Simulation summary

Q: What does rev-vdW-DF2 give for the band of the Si-H stretch of SiH bonded to two Si (one mode per cell) at the reacting site after the step H* + H* → H2(g) (with both atoms from the first of two neighbouring top atoms that aren't dimerised (SiH-H and SiH-H); each site atom also has an outer H) on hydrogen-terminated Si(001) 2×1 surface (in-plane cell area of 2.4 nm²) (remark: not checked against measurements; the product may have lower forms)?
A: The IR intensity per cell with the field normal to the surface is 14 km/mol.

Q: What does r2SCAN+rVV10 give for the band of the rock of CH3 bonded to C (mixed with the C-C stretch of CH3 bonded to C; rock of CH3 bonded to N; the lower in wavenumber of 2 such; 2 modes per cell) at the reacting site after the step O-H* + O-Hf(NEtMe)3* → (O)2Hf(NEtMe)2* + HNEtMe (earlier: Hf(NEtMe)4 binds at O-H and loses NEtMe as HNEtMe) on amorphous SiO2 with 4.1 OH per nm² (1.5 nm² cell) (remark: not checked against measurements; one small patch, and a learned potential made the glass; the product may have lower forms)?
A: The IR intensity per cell with the field normal to the surface is 43 km/mol.